Computed values

| Crystal | Space group | Theory | Bulk modulus [GPa] |
|---|---|---|---|
| orthorhombic TiNiCu2O4 | Pbcm, #57 | r²SCAN+U | 154 |